Sn3SiC4 [P-43m, #215] / PET-OMAD-S (machine-learned potential) / formation energy: 0.57 eV/atom
Ca2SbTaO6 [P4/mmm] / SCAN (remark: doubtful: it includes the strain energy of another functional's geometry) / formation energy: -2.48 eV/atom
Au3Ag3Sn2 [P-6m2, #187] / PBE+D3 (remark: doubtful: it includes the strain energy of another functional's geometry) / formation energy: 0.01 eV/atom
novgorodovaite (CaCH2O3Cl) / r²SCAN (remark: doubtful: it includes the strain energy of another functional's geometry) / formation energy: -1.82 eV/atom
Bi4OSe4Te [Cm, #8] / PBE+D3(BJ) / formation energy: -0.44 eV/atom
PdTe2 [Pa-3, #205] / SCAN (remark: doubtful: it includes the strain energy of another functional's geometry) / formation energy: -0.35 eV/atom; vs experimental value: PdTe2 (P-3m1): formation enthalpy -75.75 kJ/mol (298.15 K, solution calorimetry)
SnSi3C4 [P3m1, #156] / PBEsol+SOC (remark: doubtful: it includes the strain energy of another functional's geometry) / formation energy: 0.12 eV/atom
auricupride (Cu3Au) / revPBE / formation energy: -0.05 eV/atom; vs experimental value: formation enthalpy -26.8 kJ/mol (L12)
Ga2PAs [P3m1] / PET-OMAD-S (machine-learned potential) / formation energy: -0.34 eV/atom
Pt4GeSi3 [Pm] / PET-OMat-S (machine-learned potential) / formation energy: -0.61 eV/atom
Mn2SSe [P4mm, #99] / LDA (remark: doubtful: it includes the strain energy of another functional's geometry) / formation energy: -0.36 eV/atom
SbNbCl8 [C2/m, #12] / PBE (remark: doubtful: it includes the strain energy of another functional's geometry) / formation energy: -0.96 eV/atom
NbMnSi2 [Pmn2_1, #31] / LDA (remark: doubtful: it includes the strain energy of another functional's geometry) / formation energy: -0.47 eV/atom
SnCd2Te3 [I4/mmm, #139] / r²SCAN (remark: doubtful: it includes the strain energy of another functional's geometry) / formation energy: -0.35 eV/atom
Na3Cl2I [P-3m1, #164] / PBE / formation energy: -1.65 eV/atom
InGa2AlTe4 [P3m1] / PBE+D3(BJ) / formation energy: -0.29 eV/atom
YSbTeSe [R3m, #160] / PBE / formation energy: -0.65 eV/atom
K2AgF4 [I4/mmm, #139] / PET-MAD-S 1.6 (machine-learned potential) / formation energy: -2.30 eV/atom
WRh [P-6m2, #187] / SCAN / formation energy: -0.05 eV/atom
Ga2Al2N3As [Pm] / PBEsol / formation energy: -0.61 eV/atom
SnGe3C4 [P3m1, #156] / PBE (remark: doubtful: it includes the strain energy of another functional's geometry) / formation energy: 0.62 eV/atom
Zn4SSe2Te [P3m1] / PET-OMAD-S (machine-learned potential) / formation energy: -0.60 eV/atom
Pb2HfTiO6 [P4/mmm, #123] / MACE-MPA-0 (machine-learned potential) / formation energy: -2.56 eV/atom
HfTiSe3Te, sheet / PBEsol / formation energy: -1.07 eV/atom